Crystal, Method, Shortest bond from adsorbate C to surface Ru [Å], Longest Ru-C bond length within the adsorbate [Å], Longest C-C bond length within the adsorbate [Å]
RuCp2 adsorbed on Ru(0001), rev-vdW-DF2, 2.35, 2.22, 1.47